Calculated properties

The point defect W_i in wurtzite gallium nitride (charge +3, spin 1/2, about Cs symmetry, nucleus: Ga with 3 N at 1.94 to 1.95 Å, 1 W at 2.40 Å and 5 Ga at 2.48 to 2.56 Å, part of the defect, 2.4 Å from the atom with the most spin) was studied in DFT-HSE06, where its ⁶⁹Ga quadrupolar coupling constant CQ equals -40.9 MHz, its asymmetry parameter η equals 0.06, its net unpaired spin inside the atomic Voronoi polyhedron equals -0.034 electrons, its integrated s spin density inside the atomic PAW sphere equals -0.025 electrons, its site-projected net spin of p character (PAW sphere) equals -0.016 electrons and its d contribution to the site's PAW-sphere spin magnetisation equals 0.002 electrons.

Within harmonic transition-state theory on RPBE//rev-vdW-DF2, the loss of one Cl atom from adsorbed MoCl4 to the Mo(110) surface, leaving MoCl3* and Cl*, at a CH3 precoverage of 7.1 per nm² (slab cell with a surface area of 1.12 nm²) (remark: may be too fast, as any rise to the separated fragments isn't counted) is found to have a log₁₀ of the reaction probability per gas-surface collision at 300 °C, without blocking by the layer of -18.9.

Within r²SCAN-D4/SMD//B3LYP-D4, Ga–As bond cleavage in Ga(OH)2(H2O)-AsH2 (a cluster model of GaAs) by H3PO4 in aqueous solution (1 further explicit water, etchant at 1 mol/L, a path on which the metal first binds the new group) (remark: this method missed its lab check; the change with temperature is unreliable; the metal has fewer neighbors than in many solids, so may react far more easily than its film; the metal may hold too few waters; ωB97M-V's barriers on metals are below measured ones) is found to have a log10(k_Eyring/s⁻¹) per bond at 80 °C with 1 mol/L etchant of 5.1 and a log10(k_Eyring/s⁻¹) per bond at 160 °C with 1 mol/L etchant of 6.7.

dissociative electron capture by gaseous InF(NH2)2 to give In(NH2)2 + F⁻ was studied in CCSD(T)//ωB97X-D3(BJ) (remark: not checked against measurements), where its thermochemical onset at 0 K equals 1.61 eV.

An O atom (neighbours Zn at 2.00 Å (which has 5 O), Zn at 2.03 Å (4 O), In at 2.07 Å (4 O), In at 2.30 Å (4 O); 3.05 Å from the defect) at an O vacancy holding one H (charge 0; as H on metal; the missing O was bonded to 2 In and 1 Ga; nearest metals Ga at 1.7 Å, In at 2.3 Å, In at 3.3 Å, Ga at 3.5 Å and Zn at 3.7 Å) in amorphous InGaZnO4 generated with a cooling rate of 270 K/ps was studied in DFT-r2SCAN (remark: not checked against measurements; a learned potential made the glass; this form is never the stable one in HSE06), where its ¹⁷O isotropic hfcc equals -57.5 MHz, its ¹⁷O hyperfine tensor eigenvalue closest to zero equals -44.5 MHz, its ¹⁷O hyperfine tensor eigenvalue of second-largest magnitude equals -44.6 MHz and its largest-magnitude ¹⁷O A-tensor principal component equals -83.4 MHz.

The reaction O-H* + SiMe3(NMe2) → O-SiMe3* + HNMe2 (SiMe3(NMe2) = (dimethylamino)trimethylsilane) on hydroxylated m-ZrO2(-111) slab carrying 4.5 bridging OH per nm² (in-plane cell area 1.33 nm²) was studied in r²SCAN+rVV10 (remark: this method missed its lab check on barriers; includes a rearrangement of the surface), where its transition-state energy relative to the adsorbed state equals 0.80 eV.

rutile TiO2 ((101) film strained 25% of the way to the lattice of WO2, space group P1, the ideal rutile cell's axes, single domain at 0 K and fixed strain) was studied in r²SCAN+rVV10 with PBEsol's Born charges and ε∞ (remark: this method missed its lab check; its symmetry isn't settled; undoped rutile TiO2 comes out much too soft), where its smallest eigenvalue of the static dielectric tensor equals 199, its intermediate principal static relative permittivity equals 259 and its static relative permittivity εr (maximum principal value) equals 499.

SiGe (F-43m) at 6.25% Ga occupancy of the Si site (1.5×10²¹ Ga atoms per cm³) (long-range-ordered alloy, regularly spaced neutral dopants, constrained to the pristine r2SCAN cell, no SO coupling) was studied in LAK on r²SCAN geometries (remark: the same calculation in HSE06 missed its lab check), where its hole optical mass equals 0.361 m_0 and its unscreened free-carrier plasma energy equals 2.37 eV.

Within ωB97M-V//ωB97X-D3(BJ), gaseous Ti(C5Me5) (name: (pentamethylcyclopentadienyl)titanium) (remark: not checked against measurements; a ground state's spin is unsure) is found to have a vertical IP of 5.12 eV, an AIE of 5.07 eV, an EA_vert of 0.47 eV, an EA_adiab of 0.56 eV and an anion VDE of 0.56 eV.

Within DFT-r2SCAN, the CsCl-type NiAl(110) / O (6.9 atoms/nm²) / CsCl-type NiAl(110) stack (listed in order from bottom to top, close-packed rows aligned in plane) (remark: an idealized interface) is found to have a mean Bader partial charge of O in the interlayer of -1.81 e, a minimum O-Al internuclear distance of 1.77 Å and a minimum O-Ni internuclear distance of 2.87 Å.

Within one-shot HSE06 on r²SCAN+rVV10 orbitals and geometries, a freestanding (001)-oriented HfO2 thin film 4 cation layers thick, cut from the ferroelectric orthorhombic Pca2_1 phase (polar c axis, 1×2 supercell, 1 O²⁻ added to the positive surface and as many removed from the negative surface per 52 Å² cell, surfaces labeled by the as-cut polarization) (remark: not checked against measurements; the film left that phase as it relaxed, and what it became depends on the search) is found to have a surface excess energy per unit area relative to the parent crystal, averaged over both sides of 1.534 J m⁻² and an energy with respect to the bulk monoclinic (P21/c) phase of 698.9 meV per cation.

The band of the antisymmetric deformation of SiH3 bonded to Ge (2 modes per cell) at the reacting site after the step SiH4(g) → SiH3* + H* (at two bonded surface atoms (bare Ge and bare Ge)) on otherwise H-passivated (110) surface of Si (1.3 nm² per periodic cell) was studied in DFT-PBEsol (remark: not checked against measurements; the product may have lower forms), where its IIR per cell (E ⊥ surface) equals 3.2 km/mol.

Within r²SCAN-D4//ωB97X-D3(BJ), the gas-phase oxidative addition MoCp2 + H2 → MoH2Cp2 (remark: the same calculation in ωB97M-V missed its lab check on activation energies) is found to have a ΔH‡(298 K) relative to separated reactants on the triplet surface of 66.6 kJ mol⁻¹.

Within RPBE-D3//r²SCAN+rVV10, HfCl4 adsorbed on hydroxylated rutile SnO2(110), with 4.7 terminal OH and 4.7 bridging OH per nm² (coverage 0.78 per nm², intact) (remark: not checked against measurements; depends on the slab's thickness) is found to have an adsorption energy, defined as E(adsorbate/surface) − E(surface) − E(free adsorbate) of -1.28 eV.

the gas-phase reaction RhBr3 → RhBr2 + Br was studied in PBE0-D3(BJ) (remark: not checked against measurements; a ground state's spin is unsure), where its bond dissociation energy at 298 K (as an enthalpy) equals 172.5 kJ mol⁻¹ and its ΔS_rxn at 298 K and 1 bar equals 125 J/(mol K).

Within ωB97M-V//ωB97X-D3(BJ), the gas-phase dissociative ionization e⁻ + HfCl3(Me-amd) → HfCl2(Me-amd)⁺ + Cl + 2 e⁻ (Me-amd: N,N'-dimethylacetamidinato) (remark: not checked against measurements) is found to have a thermochemical onset at 0 K of 10.66 eV.

Within DFT-PBEsol, antipolar orthorhombic (Pbca) Hf0.5Zr0.5O2 with Ce on 6.25% of the cation sites (clamped to the polar phase's (001) plane at -1% biaxial strain, in its own lowest orientation, one quasi-random Hf15Zr15Ce2O64 cell) (remark: not checked against measurements) is found to have a total energy relative to the ferroelectric orthorhombic (Pca2_1) film of -14.5 meV per formula unit.

Within transition-state theory on r²SCAN+rVV10 (no better than guessing on published processes), the initial uptake of MoCl5 after the inhibitor bis(dimethylamino)dimethylsilane (100 Pa; a full layer wherever it stays) on bare Mo(110) versus methylated amorphous SiO2 (a model of SiOCH), with 2.8 Si-CH3 and 1.4 OH per nm² (precursor at 10 Pa) (remark: this method missed its lab check on sticking probabilities; first steps on ideal surfaces, not a film's selectivity; one patch of a glass that a learned potential made; the slab may have a lower form; this approach missed its lab check on selectivity; uptake on Mo(110) is rough) is found to have a lg of the substrate-to-substrate uptake rate ratio, Mo(110) divided by SiOCH, T = 250 °C of 19.4, a lg of the substrate-to-substrate uptake rate ratio, Mo(110) divided by SiOCH, T = 400 °C of 16.2 and a lg of the substrate-to-substrate uptake rate ratio, Mo(110) divided by SiOCH, T = 550 °C of 14.1.

gaseous Ta(NMe2) (name: (dimethylamido)tantalum) was studied in r²SCAN-D4//ωB97X-D3(BJ) (remark: the singlet is spin-contaminated, so the true gap is probably about twice this), where its electronic energy of the singlet state with respect to the triplet state equals 0.37 eV.

Within RPBE//rev-vdW-DF2, the step Rh(CH3C(O)CC(CH3)O)* → Rh* + CH3C(O)CC(CH3)O* on the Al/Rh-terminated RhAl(110) surface is found to have an energy barrier for the surface reaction from the adsorbed initial state of 0.05 eV.

Within binary-encounter-Bethe (BEB) theory on Hartree-Fock orbitals with an ωB97M-V threshold, gaseous MoO2Cl2(OMe2) (name: dichloro(dimethyl ether)dioxomolybdenum) (remark: not checked against measurements; Hartree-Fock's electronic state may differ from DFT's) is found to have a total electron impact ionisation cross-section at 100 eV of 18.3 Å², a total electron impact ionisation cross-section at 200 eV of 15.1 Å², a total electron impact ionisation cross-section at 500 eV of 9.18 Å² and a total electron impact ionisation cross-section at 1000 eV of 5.64 Å².

Pt on Si's site in TiSi2 [Fddd] was studied in PBEsol on r²SCAN geometries (remark: not checked against measurements), where its Pt impurity formation energy, referenced to bulk Pt and bulk Si equals 0.90 eV.

Within r²SCAN+rVV10, PbTiO3 with the perovskite structure (film orientation: (001), biaxial strain: -1%, SG: P4mm, axes: pseudocubic, a ≤ b) (remark: this method missed its lab check; functionals give different space groups; the cell is polar, so this may be a frozen ferroelectric's response; r2SCAN+rVV10 missed a lab check of how strain shifts anatase's soft mode) is found to have a frequency of the soft mode polarized along a of 59 1/cm, an ω_soft (E ∥ b) of 59 1/cm, a soft-mode frequency along the c axis of 140 1/cm, a ratio of the soft-mode dielectric strength to the ionic permittivity along a of 0.88, a soft-mode fraction of the ionic dielectric constant along b of 0.88 and a fraction of the c-axis ionic permittivity due to the soft mode of 0.59.

the reaction cyclo[CH2CH2CH2CHCHCH]* → chd* + H* on Si-terminated tetragonal MoSi2(112) (chd: 1,3-cyclohexadiene) was studied in harmonic transition-state theory on rev-vdW-DF2 (remark: this method missed its lab check on barriers; the barrier may be too low, as DFT didn't follow the whole path), where its log10(k1/s⁻¹), forward step, T = 200 °C equals 5.7, its log10(k1/s⁻¹), forward step, T = 300 °C equals 7.1, its log10(k1/s⁻¹), forward step, T = 400 °C equals 8.2 and its log10 of the reverse rate coefficient in s⁻¹ per surface site at 300 °C, for unit coverages of the reacting species equals 3.5.